First-principles data

[SevenNet-0 (machine-learned potential)] In3Al2P2Sb3 [#160], +3% equibiaxial strain in (0001) (remark: without LO-TO splitting): highest zone-center phonon = 416 cm-1